Simulation summary

Q: What does DD-RSH-CAM, as a correction to r²SCAN+rVV10 give for the GeSe<sub>3</sub>Si(001) surface [C2/m, no. 12]?
A: The electron affinity by DD-RSH-CAM is 3.96 eV and the ionisation energy by DD-RSH-CAM at the most stable face is 5.55 eV.

Q: What does DD-RSH-CAM, as a correction to r²SCAN give for the (100) surface of MgCd2S3 [Cmc21]?
A: The electron affinity by DD-RSH-CAM is 3.85 eV and the ionisation energy by DD-RSH-CAM at the most stable face is 7.53 eV.

Task: estimate the DD-RSH-CAM, as a correction to r²SCAN+rVV10 result for the Cl<sub>4</sub>Hg<sub>3</sub>O(100) surface [P2<sub>1</sub>3, no. 198] (remark: about 0.5 eV more on a face of like energy).
Answer: electron affinity by DD-RSH-CAM 4.81 eV and ionisation energy by DD-RSH-CAM at the most stable face 8.73 eV

Q: What does DD-RSH-CAM, as a correction to r²SCAN give for the S<sub>4</sub>SiSr<sub>2</sub>(10-1) surface [P2<sub>1</sub>/m, no. 11] (remark: about 0.7 eV more on a face of like energy)?
A: The electron affinity by DD-RSH-CAM is 0.73 eV and the ionisation energy by DD-RSH-CAM at the most stable face is 5.52 eV.

Q: What does DD-RSH-CAM, as a correction to r²SCAN give for the luzonite-type In<sub>0.25</sub>Ga<sub>0.75</sub>N(110) surface (remark: from the mean of two faces 0.6 eV apart)?
A: The electron affinity by DD-RSH-CAM is 4.00 eV and the ionisation energy by DD-RSH-CAM at the most stable face is 6.41 eV.

Q: What does DD-RSH-CAM, as a correction to r²SCAN+rVV10 give for the CaI<sub>6</sub>Sn<sub>2</sub>(0001) surface [R-3m, no. 166]?
A: The electron affinity by DD-RSH-CAM is 3.37 eV and the ionisation energy by DD-RSH-CAM at the most stable face is 6.39 eV.

Task: estimate the DD-RSH-CAM, as a correction to r²SCAN result for the (10-14) surface of dolomite-type SrSn(BO3)2 [R-3] (remark: about 0.8 eV more on a face of like energy).
Answer: electron affinity by DD-RSH-CAM 1.31 eV and ionisation energy by DD-RSH-CAM at the most stable face 9.32 eV

Q: What does DD-RSH-CAM, as a correction to r²SCAN give for the (100) surface of Ba4Bi2O [I4mm] (remark: a learned potential puts a cut that couldn't be used 0.16 J/m² lower)?
A: The electron affinity by DD-RSH-CAM is 1.77 eV and the ionisation energy by DD-RSH-CAM at the most stable face is 2.92 eV.

Task: estimate the DD-RSH-CAM, as a correction to r²SCAN result for the (001) surface of Ba3In2O6 [I4/mmm].
Answer: electron affinity by DD-RSH-CAM 2.47 eV and ionisation energy by DD-RSH-CAM at the most stable face 5.63 eV

Task: estimate the DD-RSH-CAM, as a correction to r²SCAN result for the (100) surface of MgZnS2 [P-4m2] (remark: from the mean of two faces 0.6 eV apart).
Answer: electron affinity by DD-RSH-CAM 2.90 eV and ionisation energy by DD-RSH-CAM at the most stable face 7.55 eV

Task: estimate the DD-RSH-CAM, as a correction to r²SCAN+rVV10 result for the (0001) surface of Mg2P2Se6 [R-3].
Answer: electron affinity by DD-RSH-CAM 3.50 eV and ionisation energy by DD-RSH-CAM at the most stable face 6.79 eV

Q: What does DD-RSH-CAM, as a correction to r²SCAN give for the (100) surface of BeCdSi2As4 [I-4]?
A: The electron affinity by DD-RSH-CAM is 3.52 eV and the ionisation energy by DD-RSH-CAM at the most stable face is 5.31 eV.

Q: What does DD-RSH-CAM, as a correction to r²SCAN+rVV10 give for the (0001) surface of RbSnF3 [R-3] (remark: about 0.8 eV less on a face of like energy)?
A: The electron affinity by DD-RSH-CAM is -0.13 eV and the ionisation energy by DD-RSH-CAM at the most stable face is 6.81 eV.

Q: What does DD-RSH-CAM, as a correction to r²SCAN give for the antifluorite GeMg<sub>2</sub>(111) surface?
A: The electron affinity by DD-RSH-CAM is 2.83 eV and the ionisation energy by DD-RSH-CAM at the most stable face is 3.32 eV.

Q: What does DD-RSH-CAM, as a correction to r²SCAN+rVV10 give for the (11-20) surface of GaAlSb2 [R3m]?
A: The electron affinity by DD-RSH-CAM is 3.82 eV and the ionisation energy by DD-RSH-CAM at the most stable face is 4.98 eV.

Task: estimate the DD-RSH-CAM, as a correction to r²SCAN result for the GaNO<sub>2</sub>Zn<sub>2</sub>(100) surface [Cmc2<sub>1</sub>, no. 36].
Answer: electron affinity by DD-RSH-CAM 3.48 eV and ionisation energy by DD-RSH-CAM at the most stable face 6.96 eV